Simulation summary

| crystal | symmetry | functional | net spin moment [μB/atom] |
|---|---|---|---|
| CoNi3Te8 | R-3 | r2SCAN | 0.0 |
| CoNiN | P4/mmm | r2SCAN | 0.0 |
| Zr4RbO2N3 | R-3m | r2SCAN | 0.0 |
| ZnMg2O3 | Cmc21 | r2SCAN+rVV10 | 0.0 |
| Nb2Zr6BaSb4S24 | P-31m | r2SCAN | 0.0 |
| cobalt arsenide sulfide | P213 | r2SCAN+rVV10 | 0.0 |
| Bi9Pb8Te9 | C2/m | r2SCAN+rVV10 | 0.0 |
| Sn2Na4Ge3O12 | R-3c | r2SCAN | 0.0 |